DFT results

r²SCAN+rVV10 run on Gd-doped polar orthorhombic ZrO2 (Pca2₁) with Gd on 6.25% of cation sites and charge-compensating vacancies on 1.56% of O sites, σ = 0, one Zr30Gd2O63 SQS supercell, coherent polarization reversal with polar/spacer layer exchange (remark: 4f levels left out) finished: volume per cation site (at the transition state) = 34.35 Å³, calculated band gap (at the transition state) = 4.33 eV
r²SCAN+rVV10 run on La,Ti-codoped polar orthorhombic (Pca2_1) Hf0.5Zr0.5O2 with La on 6.25% and Ti on 3.12% of the cation sites and compensating vacancies on 1.56% of the O sites, zero stress, single Zr15Hf14La2TiO63 SQS, lowest-energy unconstrained switching path found, 32 f.u. reversed finished: volume per cation site (at the transition state) = 34.15 Å³, calculated band gap (at the transition state) = 3.44 eV
r²SCAN+rVV10 run on HfO2 in the tetragonal P42/nmc structure with Sr replacing 9.38% of the cations, charge-balanced by vacancies on 4.69% of the O sites, 0 GPa, Hf29Sr3O61 quasirandom supercell, single configuration (remark: the tetragonal cell is distorted, and is tetragonal only on average) finished: volume per cation site = 33.67 Å³
r²SCAN+rVV10 run on antipolar Pbca phase of Hf0.5Zr0.5O2 with 3.12% Ge substitution on the cation sublattice, 0 GPa, Zr16Hf15GeO64 quasirandom supercell, single configuration finished: volume per cation site = 33.09 Å³
r²SCAN+rVV10 run on rocksalt-structured GaN with 12.5% of its cation sites taken by Zn and 12.5% by Ti, 0 GPa, Ga36Zn6Ti6N48 quasirandom supercell, single configuration finished: volume per cation site = 18.95 Å³
r²SCAN+rVV10 run on Si-doped non-polar orthorhombic HfO2 (Pbcn), Si on 6.25% of cation sites, 1.56% of O sites vacant and uncompensated, 0 GPa, Hf30Si2O63 quasirandom supercell, single configuration finished: volume per cation site = 34.70 Å³
r²SCAN+rVV10 run on antipolar orthorhombic (Pbca) ZrO2 with Ge on 6.25% of the cation sites, with the dopants filling adjacent cation planes in turn, normal to the polar phase's c axis, Zr30Ge2O64 supercell, cell shape and volume relaxed to zero stress finished: volume per cation site = 33.29 Å³
r²SCAN+rVV10 run on sphalerite-structure GaN:Sc (45.8 at.% of cations), 0 GPa, Ga26Sc22N48 quasirandom supercell, single configuration finished: volume per cation site = 25.32 Å³
r²SCAN+rVV10 run on polar orthorhombic (Pca21) HfO2 with Ti on 6.25% of the cation sites, (001) film at +1% biaxial strain, one quasi-random Hf30Ti2O64 cell finished: volume per cation site = 33.31 Å³, mean polar displacement of the anions from their fluorite sites = 0.269 Å, mean in-plane stress (positive if tensile) = 4.3 GPa
r²SCAN+rVV10 run on Sr-doped polar orthorhombic HfO2 (Pca2₁) with Sr on 3.12% of cation sites and charge-compensating vacancies on 1.56% of O sites, (001) film with ε_xx = ε_yy = -2% in the film plane, one Hf31SrO63 SQS supercell, homogeneous reversal via space group Pbcm, O atoms traversing the cation planes finished: volume per cation site (at the transition state) = 32.27 Å³, calculated band gap (at the transition state) = 3.86 eV
r²SCAN+rVV10 run on w-GaN:Gd with Gd at 41.7% of cation sites, 0 GPa, Ga28Gd20N48 quasirandom supercell, single configuration finished: volume per cation site = 28.08 Å³, c/a ratio = 1.558, mean internal parameter u = 0.3894
r²SCAN+rVV10 run on Al0.67Sc0.33N with 8.33% cation-site B doping in the layered-hexagonal (h-BN-type) phase, layers held planar, epitaxial constraint: wurtzite-phase (0001), biaxial strain +1%, single quasirandom configuration, Al28Sc16B4N48 finished: volume per cation site = 21.16 Å³, c/a ratio = 1.388, mean in-plane stress (positive if tensile) = -8.6 GPa
r²SCAN+rVV10 run on tetragonal Hf0.5Zr0.5O2:Si (P42/nmc, Si at 6.25% of cations), Hf15Zr15Si2O64 SQS supercell, one configuration, matched to the polar phase's (001) plane at -3% biaxial strain, own lowest-energy orientation (remark: the tetragonal cell is distorted, and is tetragonal only on average) finished: volume per cation site = 32.86 Å³, mean in-plane stress (positive if tensile) = -6.1 GPa
r²SCAN+rVV10 run on w-GaN:Gd with Gd at 16.7% of cation sites, zero stress, single Ga40Gd8N48 SQS, homogeneous polarization switching via the nonpolar h-BN-like phase (remark: 4f levels left out) finished: volume per cation site (at the transition state) = 24.37 Å³, c/a ratio (at the transition state) = 1.404, calculated band gap (at the transition state) = 1.51 eV
r²SCAN+rVV10 run on tetragonal (P42/nmc) HfO2 with Ce on 12.5% of the cation sites, clamped to the polar phase's (111) plane at 0% biaxial strain, in its own lowest orientation, one quasi-random Hf28Ce4O64 cell (remark: the tetragonal cell is distorted, and is tetragonal only on average) finished: volume per cation site = 34.02 Å³, mean in-plane stress (positive if tensile) = 0.0 GPa
r²SCAN+rVV10 run on w-Al0.75Sc0.25N:B with B at 4.17% of cation sites, zero stress, single Al34Sc12B2N48 SQS, lowest-energy unconstrained switching path found, 48 f.u. reversed finished: volume per cation site (at the transition state) = 22.38 Å³, c/a ratio (at the transition state) = 1.529, calculated band gap (at the transition state) = 3.15 eV